Relaxed structures from a DFT study of interstitial H at the (-111) twin boundary in monoclinic HfO2

They can include metastable forms and reference structures, such as a clean host or a free molecule. Learned potentials proposed many of the starting structures, and made any amorphous part.

A periodic cell (1 H, 120 Hf and 240 O atoms, charge -1), relaxed in r2SCAN:
361
Lattice="10.2331 -6.5272 0 9.9524 6.5272 0 3.0351 1.2752 31.4417" pbc="T T T"
O 1.635 0.7 0.043
O 8.364 0.701 0.044
O 15.092 0.7 0.043
O 10.007 -2.735 0.267
O 6.504 3.791 0.267
O 13.231 3.791 0.267
Hf 9.933 -4.947 0.522
O 6.252 -0.58 0.463
O 12.981 -0.58 0.462
Hf 6.43 1.582 0.523
Hf 13.157 1.581 0.524
O 9.476 5.947 0.463
Hf 8.264 -1.385 0.732
Hf 14.992 -1.385 0.732
Hf 11.488 5.142 0.732
Hf 5.05 -2.072 1.139
Hf 11.778 -2.072 1.139
Hf 8.274 4.455 1.141
O 6.971 -2.942 1.238
O 13.7 -2.941 1.238
Hf 3.25 1.543 1.246
Hf 9.979 1.543 1.248
Hf 16.707 1.543 1.246
O 10.195 3.586 1.238
O 3.461 -0.619 1.581
O 10.19 -0.618 1.582
O 16.918 -0.619 1.582
O 11.498 -4.091 1.829
O 7.994 2.436 1.832
O 14.722 2.436 1.83
O 8.716 -4.907 2.147
O 5.213 1.621 2.148
O 11.94 1.62 2.149
O 7.982 -0.926 2.79
O 14.709 -0.926 2.79
O 11.205 5.6 2.79
O 5.204 -1.764 3.176
O 11.932 -1.763 3.176
O 8.429 4.763 3.177
O 3.011 1.338 3.416
O 9.739 1.338 3.419
O 16.467 1.338 3.417
Hf 3.188 -0.85 3.706
Hf 9.919 -0.849 3.707
Hf 16.644 -0.849 3.707
O 9.759 -2.889 3.818
O 6.256 3.639 3.822
O 12.982 3.638 3.818
Hf 11.711 -3.807 3.977
Hf 8.207 2.721 3.982
Hf 14.933 2.721 3.979
Hf 8.466 -4.448 4.147
Hf 4.962 2.08 4.148
Hf 11.689 2.08 4.152
O 10.414 -5.334 4.321
O 6.911 1.194 4.323
O 13.637 1.194 4.322
Hf 6.723 -0.838 4.401
Hf 13.45 -0.837 4.404
Hf 9.948 5.688 4.403
O 6.952 -3.03 4.711
O 13.683 -3.03 4.71
O 10.176 3.497 4.716
O 4.731 0.055 4.904
O 11.458 0.054 4.91
O 18.187 0.053 4.906
O 8.645 -0.737 5.295
O 15.371 -0.734 5.295
O 11.868 5.789 5.295
O 11.499 -3.342 5.959
O 7.995 3.182 5.968
O 14.718 3.185 5.962
O 8.696 -4.172 6.328
O 5.194 2.359 6.331
O 11.919 2.36 6.335
O 6.472 -1.056 6.546
O 9.696 5.469 6.55
O 13.2 -1.058 6.55
Hf 6.704 -3.253 6.859
Hf 13.44 -3.253 6.858
Hf 9.93 3.276 6.871
O 3.012 1.239 6.964
O 9.742 1.24 6.975
O 16.469 1.241 6.972
Hf 4.963 0.349 7.107
Hf 18.418 0.347 7.108
Hf 11.689 0.35 7.119
Hf 1.715 -0.316 7.306
Hf 8.444 -0.314 7.303
Hf 15.17 -0.314 7.305
O 3.662 -1.203 7.42
O 10.393 -1.206 7.424
O 17.117 -1.204 7.416
Hf 10.201 -3.24 7.543
Hf 6.698 3.291 7.554
Hf 13.42 3.292 7.553
O 10.439 -5.432 7.856
O 6.942 1.098 7.856
O 13.664 1.098 7.856
O 8.215 -2.33 8.054
O 14.947 -2.329 8.064
O 11.438 4.2 8.07
O 12.141 -3.144 8.428
O 8.635 3.399 8.448
O 15.358 3.393 8.43
O 4.76 0.768 9.091
O 11.486 0.769 9.112
O 18.218 0.75 9.103
O 1.945 -0.033 9.487
O 8.685 -0.038 9.484
O 15.41 -0.028 9.487
O 9.96 -3.457 9.68
O 6.453 3.068 9.69
O 13.187 3.066 9.695
Hf 6.698 0.88 10.011
Hf 13.411 0.876 10.008
Hf 20.132 0.868 10.008
O 6.503 -1.155 10.098
O 13.235 -1.156 10.082
O 9.723 5.369 10.138
Hf 8.448 -2.052 10.258
Hf 15.181 -2.047 10.271
Hf 11.663 4.481 10.292
Hf 11.935 -2.681 10.421
Hf 15.156 3.837 10.432
O 17.092 2.918 10.534
Hf 8.424 3.812 10.464
O 13.881 -3.603 10.56
O 10.38 2.915 10.568
Hf 3.487 0.884 10.685
Hf 10.197 0.886 10.719
Hf 16.94 0.884 10.705
O 10.409 -1.302 10.989
O 17.141 -1.308 11
O 13.622 5.221 10.995
O 11.712 -4.721 11.203
O 8.209 1.791 11.212
O 14.939 1.788 11.236
O 5.397 0.985 11.571
O 12.153 0.971 11.607
O 18.853 1.035 11.591
O 8.233 -1.67 12.252
O 14.938 -1.608 12.261
O 11.438 4.879 12.287
O 12.159 -2.423 12.556
O 8.644 4.107 12.622
O 15.382 4.114 12.562
O 3.223 0.632 12.812
O 9.955 0.635 12.84
O 16.693 0.634 12.827
Hf 11.867 -4.438 13.246
Hf 10.18 -1.515 13.162
Hf 16.91 -1.525 13.18
O 6.435 2.967 13.16
O 13.206 2.964 13.195
Hf 13.381 4.999 13.161
O 9.967 -3.551 13.26
Hf 15.119 2.095 13.293
Hf 8.379 2.093 13.4
Hf 5.164 1.39 13.634
O 7.092 0.517 13.723
O 20.579 0.552 13.66
Hf 11.91 1.403 13.657
Hf 18.618 1.394 13.673
Hf 6.989 -1.559 13.86
Hf 13.73 -1.578 13.888
O 13.912 0.583 13.906
Hf 10.18 4.972 13.934
O 13.64 -3.789 14.148
O 10.283 2.783 14.075
O 16.9 2.756 14.133
O 5.027 -0.714 14.381
O 11.809 -0.711 14.371
O 18.488 -0.686 14.438
O 8.903 -1.251 14.717
O 15.631 -1.301 14.729
O 12.093 5.224 14.763
O 8.128 2.536 15.417
O 5.33 2.209 15.515
O 12.091 2.193 15.543
O 18.741 2.219 15.601
O 11.601 -3.301 15.808
O 14.829 3.211 15.755
O 6.96 -1.893 16.032
O 13.711 -1.963 16.081
O 10.007 4.502 16.134
O 10.302 0.323 16.235
O 16.963 0.43 16.229
O 3.588 0.351 16.252
O 20.297 0.403 16.294
Hf 10.149 2.399 16.315
Hf 13.633 -4.089 16.372
Hf 16.816 2.505 16.396
Hf 11.761 -1.153 16.538
Hf 5.046 -1.136 16.534
Hf 18.631 -0.688 16.727
Hf 15.201 -0.571 16.737
Hf 8.469 -0.529 16.74
Hf 11.775 5.968 16.727
O 13.217 0.287 16.927
Hf 10.166 -4.144 17.041
O 6.472 0.326 16.959
Hf 6.7 2.371 16.961
Hf 13.398 2.355 17.04
O 16.753 -1.972 17.235
O 9.901 -1.958 17.315
O 13.163 4.519 17.329
O 12.114 -5.03 17.622
O 8.62 1.53 17.614
O 15.293 1.495 17.598
O 4.654 2.538 17.948
O 11.38 2.487 17.958
O 17.943 2.834 18.018
H 18.962 0.771 18.058
O 12.099 -1.712 18.509
O 15.341 4.803 18.498
O 8.626 4.889 18.528
O 14.91 -0.915 18.848
O 8.179 -0.835 18.888
O 11.373 5.673 18.857
O 10.362 -3.923 19.174
O 6.864 2.587 19.162
O 13.584 2.582 19.209
Hf 16.877 -1.792 19.421
Hf 10.128 -1.757 19.455
O 3.621 0.282 19.512
O 10.352 0.29 19.541
O 17.031 0.266 19.517
Hf 13.374 4.761 19.459
Hf 11.882 -5.353 19.705
Hf 8.378 1.181 19.7
Hf 15.098 1.159 19.71
Hf 18.328 1.819 19.791
Hf 4.894 1.845 19.877
Hf 11.609 1.853 19.889
O 13.169 -3.816 20.108
Hf 6.669 -1.806 20.088
Hf 13.376 -1.783 20.107
O 9.663 2.731 20.11
Hf 9.885 4.766 20.134
O 16.362 2.69 20.152
O 6.411 0.41 20.423
O 13.139 0.395 20.424
O 19.885 0.417 20.454
O 8.63 -2.668 20.662
O 15.363 -2.666 20.665
O 11.856 3.888 20.671
O 11.436 -1.843 21.021
O 7.924 4.687 21.015
O 14.671 4.697 21.015
O 8.592 0.694 21.697
O 15.31 0.66 21.699
O 11.825 7.208 21.698
O 18.119 1.532 22.044
O 4.664 1.538 22.062
O 11.393 1.545 22.072
O 6.886 -1.562 22.267
O 13.609 -1.565 22.276
O 10.103 4.966 22.288
Hf 6.644 0.62 22.567
Hf 13.372 0.622 22.578
Hf 20.094 0.635 22.572
O 10.347 -3.86 22.674
O 6.838 2.664 22.668
O 13.571 2.667 22.66
Hf 8.386 -2.979 22.815
Hf 15.117 -2.969 22.836
Hf 11.614 3.56 22.846
Hf 11.637 -2.313 23.003
Hf 8.13 4.212 23.001
Hf 14.868 4.212 22.995
O 9.684 -1.425 23.184
O 16.414 -1.425 23.197
O 12.915 5.101 23.193
Hf 3.152 0.619 23.273
Hf 9.876 0.617 23.272
Hf 16.612 0.621 23.262
O 13.148 -3.72 23.581
O 9.641 2.809 23.583
O 16.372 2.805 23.571
O 5.139 -0.301 23.792
O 11.863 -0.3 23.795
O 18.59 -0.296 23.793
O 7.929 0.558 24.168
O 14.657 0.567 24.17
O 21.391 0.561 24.17
O 15.317 -3.441 24.834
O 11.815 3.086 24.836
O 18.541 3.086 24.827
O 11.401 -2.62 25.195
O 7.895 3.907 25.194
O 14.627 3.904 25.19
O 3.39 0.843 25.43
O 10.115 0.843 25.428
O 16.843 0.842 25.423
Hf 13.378 -3.502 25.738
Hf 9.872 3.025 25.739
Hf 16.605 3.024 25.732
O 6.865 -1.466 25.766
O 13.593 -1.464 25.765
O 10.088 5.062 25.765
Hf 11.633 -0.598 25.958
Hf 18.36 -0.598 25.954
Hf 14.858 5.927 25.955
Hf 8.141 0.085 26.148
Hf 14.871 0.086 26.147
Hf 11.366 6.613 26.146
O 6.173 0.962 26.34
O 12.902 0.963 26.341
O 19.63 0.962 26.338
Hf 9.879 -3.516 26.391
Hf 6.377 3.011 26.396
Hf 13.109 3.011 26.398
O 9.656 -1.329 26.672
O 16.385 -1.328 26.672
O 12.881 5.197 26.671
O 11.855 -4.413 26.975
O 8.351 2.115 26.977
O 15.081 2.114 26.976
O 17.873 2.963 27.35
O 14.65 -3.562 27.353
O 11.146 2.964 27.353
O 11.876 -1.259 27.9
O 18.604 -1.259 27.899
O 15.099 5.268 27.899
O 7.927 -0.23 28.295
O 14.655 -0.23 28.295
O 11.151 6.298 28.295
O 10.12 -3.304 28.529
O 6.617 3.223 28.531
O 13.347 3.223 28.531
Hf 9.839 -1.12 28.829
Hf 16.568 -1.12 28.83
Hf 13.063 5.408 28.829
O 3.317 0.95 28.922
O 10.045 0.949 28.922
O 16.774 0.949 28.922
Hf 8.056 1.81 29.113
Hf 14.785 1.81 29.113
Hf 21.512 1.811 29.111
Hf 4.753 2.405 29.324
Hf 11.482 2.405 29.323
Hf 18.21 2.405 29.322
Hf 13.105 -1.16 29.492
Hf 9.6 5.367 29.491
Hf 16.328 5.367 29.491
O 6.225 0.912 29.649
O 12.954 0.912 29.65
O 19.681 0.912 29.648
O 13.028 -3.319 29.777
O 9.524 3.208 29.778
O 16.253 3.208 29.777
O 8.402 -1.973 30.088
O 15.13 -1.972 30.088
O 11.626 4.554 30.086
O 11.153 -0.958 30.319
O 17.882 -0.958 30.32
O 14.377 5.569 30.319
O 7.556 2.607 31.124
O 14.284 2.608 31.125
O 21.012 2.607 31.123

A periodic cell (120 Hf and 240 O atoms), relaxed in r2SCAN:
360
Lattice="10.2331 -6.5272 0 9.9524 6.5272 0 3.0351 1.2752 31.4417" pbc="T T T"
O 1.639 0.702 0.039
O 8.368 0.702 0.039
O 15.096 0.701 0.04
O 10.01 -2.737 0.265
O 6.505 3.789 0.265
O 13.233 3.789 0.265
Hf 9.938 -4.947 0.522
O 6.259 -0.581 0.467
O 12.987 -0.581 0.468
Hf 6.433 1.58 0.522
Hf 13.161 1.58 0.523
O 9.482 5.946 0.466
Hf 8.267 -1.388 0.733
Hf 14.995 -1.388 0.734
Hf 11.491 5.139 0.732
Hf 5.055 -2.077 1.136
Hf 11.783 -2.076 1.139
Hf 8.279 4.451 1.137
O 6.976 -2.947 1.233
O 13.704 -2.946 1.232
Hf 3.255 1.538 1.247
Hf 9.983 1.538 1.248
Hf 16.712 1.538 1.247
O 10.199 3.581 1.232
O 3.468 -0.623 1.58
O 10.196 -0.623 1.582
O 16.924 -0.623 1.581
O 11.503 -4.095 1.831
O 7.999 2.431 1.832
O 14.727 2.431 1.831
O 8.722 -4.91 2.147
O 5.218 1.619 2.147
O 11.945 1.619 2.148
O 7.992 -0.937 2.793
O 14.719 -0.938 2.793
O 11.215 5.589 2.791
O 5.213 -1.771 3.176
O 11.941 -1.77 3.178
O 8.436 4.756 3.176
O 3.019 1.329 3.417
O 9.747 1.329 3.419
O 16.476 1.329 3.418
Hf 3.2 -0.858 3.704
Hf 9.928 -0.857 3.707
Hf 16.655 -0.858 3.706
O 9.769 -2.898 3.825
O 6.266 3.63 3.827
O 12.993 3.629 3.826
Hf 11.719 -3.816 3.978
Hf 8.215 2.712 3.979
Hf 14.943 2.712 3.977
Hf 8.477 -4.457 4.146
Hf 4.972 2.07 4.147
Hf 11.7 2.07 4.15
O 10.423 -5.344 4.321
O 6.919 1.184 4.322
O 13.647 1.184 4.321
Hf 6.733 -0.849 4.402
Hf 13.46 -0.848 4.405
Hf 9.957 5.677 4.402
O 6.963 -3.041 4.713
O 13.692 -3.041 4.714
O 10.186 3.486 4.715
O 4.741 0.044 4.91
O 11.468 0.045 4.915
O 18.197 0.044 4.913
O 8.656 -0.748 5.299
O 15.383 -0.745 5.298
O 11.879 5.779 5.296
O 11.511 -3.358 5.967
O 8.008 3.168 5.97
O 14.735 3.166 5.967
O 8.708 -4.181 6.335
O 5.205 2.347 6.337
O 11.931 2.348 6.339
O 6.484 -1.074 6.552
O 13.212 -1.074 6.554
O 9.708 5.452 6.551
Hf 6.723 -3.267 6.86
Hf 13.451 -3.267 6.86
Hf 9.945 3.26 6.865
O 3.027 1.225 6.971
O 9.755 1.224 6.976
O 16.485 1.225 6.98
Hf 4.977 0.334 7.109
Hf 11.7 0.335 7.118
Hf 18.432 0.332 7.107
Hf 1.73 -0.328 7.298
Hf 8.458 -0.329 7.304
Hf 15.186 -0.328 7.302
O 3.677 -1.219 7.428
O 10.406 -1.221 7.435
O 17.134 -1.22 7.43
Hf 10.215 -3.257 7.549
Hf 13.439 3.274 7.549
Hf 6.713 3.272 7.551
O 10.454 -5.449 7.856
O 6.954 1.08 7.86
O 13.675 1.079 7.859
O 8.23 -2.345 8.071
O 14.959 -2.343 8.072
O 11.454 4.186 8.073
O 12.155 -3.166 8.44
O 8.651 3.364 8.448
O 15.379 3.369 8.439
O 18.239 0.747 9.112
O 4.777 0.754 9.102
O 11.496 0.758 9.118
O 1.964 -0.042 9.489
O 8.697 -0.043 9.497
O 15.423 -0.041 9.495
O 9.977 -3.479 9.696
O 6.467 3.045 9.694
O 13.201 3.047 9.694
Hf 20.159 0.845 10.007
Hf 6.715 0.862 10.014
Hf 13.422 0.856 10.004
O 6.521 -1.176 10.095
O 13.242 -1.177 10.082
O 9.738 5.343 10.101
Hf 8.465 -2.067 10.264
Hf 15.19 -2.066 10.259
Hf 11.684 4.463 10.263
Hf 11.946 -2.704 10.43
Hf 8.441 3.798 10.45
Hf 15.176 3.823 10.429
O 13.893 -3.622 10.582
O 10.4 2.905 10.591
O 17.123 2.898 10.576
Hf 3.505 0.862 10.69
Hf 10.212 0.872 10.726
Hf 16.965 0.859 10.7
O 10.418 -1.317 10.998
O 17.147 -1.327 10.989
O 13.641 5.202 10.993
O 11.725 -4.754 11.229
O 8.22 1.779 11.24
O 14.953 1.774 11.228
O 5.424 0.942 11.592
O 12.169 0.944 11.617
O 18.907 0.943 11.624
O 8.231 -1.645 12.264
O 14.944 -1.603 12.255
O 11.447 4.938 12.26
O 12.166 -2.428 12.574
O 8.653 4.1 12.599
O 15.4 4.101 12.575
O 3.237 0.625 12.826
O 16.706 0.627 12.824
O 9.963 0.632 12.855
O 6.439 2.956 13.149
O 9.969 -3.574 13.188
Hf 10.187 -1.525 13.164
Hf 16.909 -1.535 13.153
O 13.206 2.957 13.174
Hf 13.405 4.993 13.164
Hf 11.888 -4.448 13.264
Hf 15.124 2.077 13.262
Hf 8.378 2.107 13.396
Hf 5.17 1.383 13.638
Hf 11.914 1.396 13.655
Hf 18.631 1.402 13.679
O 7.131 0.539 13.828
Hf 7.003 -1.564 13.876
Hf 13.736 -1.577 13.881
O 13.925 0.588 13.935
Hf 10.223 4.948 13.875
O 20.634 0.594 13.969
O 13.655 -3.783 14.142
O 10.271 2.783 14.081
O 16.891 2.732 14.156
O 5.049 -0.711 14.378
O 11.816 -0.697 14.368
O 18.521 -0.712 14.401
O 8.913 -1.297 14.731
O 15.647 -1.315 14.723
O 12.12 5.19 14.747
O 5.323 2.204 15.513
O 12.081 2.208 15.54
O 18.796 2.235 15.548
O 8.116 2.781 15.467
O 11.594 -3.252 15.772
O 14.815 3.262 15.786
O 6.965 -1.921 16.074
O 13.705 -1.941 16.078
O 10.09 4.581 16.075
O 3.527 0.35 16.22
O 10.277 0.351 16.205
O 16.989 0.398 16.201
Hf 10.145 2.404 16.319
Hf 13.626 -4.093 16.352
Hf 16.837 2.47 16.367
Hf 5.001 -1.137 16.523
Hf 11.753 -1.13 16.526
Hf 18.499 -0.972 16.57
Hf 8.443 -0.529 16.74
Hf 15.174 -0.547 16.723
Hf 11.663 5.981 16.732
O 6.454 0.32 16.934
O 13.198 0.314 16.931
Hf 10.166 -4.083 17.026
O 19.906 0.368 17.005
Hf 6.673 2.357 16.97
Hf 13.387 2.386 17.031
O 16.685 -1.975 17.244
O 9.882 -1.938 17.328
O 13.091 4.574 17.321
O 12.071 -5.02 17.545
O 8.592 1.522 17.587
O 15.3 1.503 17.559
O 4.638 2.53 17.935
O 11.352 2.523 17.953
O 18.073 2.562 17.962
O 12.086 -1.697 18.5
O 8.591 4.83 18.496
O 15.306 4.824 18.497
O 14.907 -0.876 18.846
O 8.151 -0.84 18.879
O 11.374 5.681 18.873
O 10.352 -3.922 19.183
O 6.846 2.596 19.157
O 13.579 2.596 19.185
Hf 16.869 -1.767 19.427
Hf 10.127 -1.734 19.464
O 3.603 0.306 19.499
O 10.335 0.306 19.519
O 17.072 0.3 19.479
Hf 13.351 4.786 19.455
Hf 11.867 -5.343 19.691
Hf 8.363 1.192 19.698
Hf 15.103 1.176 19.69
Hf 4.877 1.865 19.877
Hf 11.603 1.865 19.887
Hf 18.33 1.866 19.889
O 13.15 -3.798 20.078
Hf 6.631 -1.759 20.106
Hf 13.368 -1.763 20.102
O 9.645 2.734 20.105
O 16.367 2.726 20.098
Hf 9.86 4.768 20.111
O 6.394 0.427 20.422
O 13.134 0.415 20.411
O 19.851 0.426 20.422
O 8.609 -2.639 20.66
O 15.346 -2.646 20.651
O 11.838 3.888 20.659
O 11.429 -1.82 21.018
O 7.911 4.709 21.009
O 14.647 4.715 21.017
O 8.579 0.696 21.686
O 15.314 0.69 21.676
O 11.804 7.228 21.677
O 4.648 1.558 22.053
O 11.383 1.555 22.057
O 18.105 1.56 22.055
O 6.867 -1.546 22.27
O 13.602 -1.549 22.266
O 10.09 4.982 22.269
Hf 6.633 0.642 22.574
Hf 13.366 0.638 22.569
Hf 20.09 0.644 22.573
O 10.331 -3.842 22.657
O 6.829 2.683 22.653
O 13.558 2.682 22.654
Hf 15.107 -2.953 22.837
Hf 8.376 -2.95 22.842
Hf 11.602 3.574 22.84
Hf 11.631 -2.3 23.007
Hf 8.123 4.228 23.002
Hf 14.853 4.227 23.006
O 9.675 -1.407 23.188
O 16.404 -1.409 23.187
O 12.897 5.12 23.185
Hf 3.14 0.635 23.268
Hf 9.869 0.635 23.27
Hf 16.598 0.634 23.269
O 13.137 -3.705 23.573
O 9.633 2.823 23.572
O 16.361 2.822 23.574
O 5.123 -0.281 23.786
O 11.856 -0.283 23.784
O 18.58 -0.28 23.784
O 7.921 0.579 24.163
O 14.65 0.576 24.158
O 21.379 0.577 24.159
O 15.311 -3.433 24.826
O 11.807 3.096 24.827
O 18.534 3.096 24.829
O 11.393 -2.608 25.186
O 7.888 3.92 25.183
O 14.616 3.92 25.185
O 3.377 0.854 25.419
O 10.107 0.853 25.419
O 16.834 0.853 25.419
Hf 13.373 -3.491 25.739
Hf 9.868 3.037 25.738
Hf 16.596 3.037 25.74
O 6.858 -1.453 25.752
O 13.587 -1.453 25.752
O 10.082 5.075 25.751
Hf 11.628 -0.587 25.957
Hf 18.356 -0.587 25.956
Hf 14.851 5.941 25.957
Hf 8.136 0.095 26.149
Hf 14.864 0.095 26.148
Hf 11.36 6.623 26.148
O 6.166 0.973 26.336
O 12.896 0.973 26.333
O 19.623 0.974 26.333
Hf 9.877 -3.506 26.396
Hf 6.373 3.021 26.394
Hf 13.101 3.022 26.396
O 9.652 -1.319 26.667
O 16.381 -1.319 26.666
O 12.876 5.209 26.667
O 11.85 -4.402 26.97
O 8.346 2.126 26.969
O 15.074 2.126 26.97
O 14.645 -3.552 27.347
O 11.14 2.975 27.347
O 17.869 2.975 27.348
O 11.874 -1.255 27.892
O 18.603 -1.255 27.892
O 15.098 5.272 27.892
O 7.924 -0.222 28.288
O 14.652 -0.222 28.286
O 11.147 6.305 28.286
O 10.117 -3.297 28.528
O 6.613 3.23 28.527
O 13.341 3.23 28.528
Hf 9.837 -1.112 28.829
Hf 16.566 -1.112 28.828
Hf 13.061 5.415 28.828
O 3.315 0.956 28.915
O 10.043 0.956 28.916
O 16.771 0.956 28.916
Hf 8.053 1.818 29.112
Hf 14.782 1.818 29.112
Hf 21.51 1.818 29.112
Hf 4.752 2.409 29.323
Hf 11.48 2.409 29.323
Hf 18.208 2.408 29.324
Hf 13.103 -1.156 29.489
Hf 9.598 5.371 29.49
Hf 16.327 5.371 29.49
O 6.223 0.917 29.642
O 12.951 0.917 29.642
O 19.68 0.917 29.642
O 13.029 -3.314 29.774
O 9.524 3.213 29.774
O 16.253 3.213 29.775
O 8.4 -1.961 30.087
O 15.129 -1.963 30.084
O 11.624 4.565 30.085
O 11.155 -0.953 30.315
O 17.883 -0.954 30.315
O 14.378 5.573 30.315
O 7.56 2.602 31.122
O 14.288 2.602 31.122
O 21.016 2.603 31.121
